Simulation summary

Within DFT (r2SCAN), SnLa<sub>2</sub>BaTe<sub>2</sub> (Cmcm) is found to have a formation energy of -1.59 eV per atom.